Calculated properties

At the r²SCAN level, InIrO (space group P4/nmm) (remark: the magnetic order is undecided) shows a total magnetic moment per atom of 0.14 Bohr magnetons per atom.

According to r²SCAN, hafnium oxide (Hf3O5) (space group C2/m) has a total magnetic moment per atom of 0.00 Bohr magnetons per atom.

According to r²SCAN, Al3C (space group P6322) has a total magnetic moment per atom of 0.00 Bohr magnetons per atom.

According to r²SCAN, PdSi6 (space group R-3m) has a total magnetic moment per atom of 0.00 Bohr magnetons per atom.

At the r2SCAN+rVV10 level, barium indium tin arsenide (BaIn2Sn2As2) (space group R-3m) shows a total magnetic moment per atom of 0.00 Bohr magnetons per atom.

At the r²SCAN level, scandium tungsten nitride (Sc3WN5) (space group P2_1/m) shows a total magnetic moment per atom of 0.00 Bohr magnetons per atom.

According to r²SCAN, Fe2 Rh3 Sn3 Ti2 Zr1 (space group Imm2) has a total magnetic moment per atom of 0.00 Bohr magnetons per atom.

According to r²SCAN, Sr4CoFeN4 (space group Cm) has a total magnetic moment per atom of 0.00 Bohr magnetons per atom.

According to r²SCAN, AlRhZrO5 (space group Pc) has a total magnetic moment per atom of 0.00 Bohr magnetons per atom.

According to r²SCAN, yttrium iron cobalt silicide (Y2Fe3CoSi4) (space group P-4m2) (remark: the magnetic order is undecided) has a total magnetic moment per atom of 0.46 Bohr magnetons per atom.

At the r²SCAN level, platinum chromium telluride (Pt2CrTe2) (space group R3m) shows a total magnetic moment per atom of 0.00 Bohr magnetons per atom.

At the r²SCAN level, B48 Li1 Mn3 Sc1 Si8 (space group Pm) shows a total magnetic moment per atom of 0.21 Bohr magnetons per atom.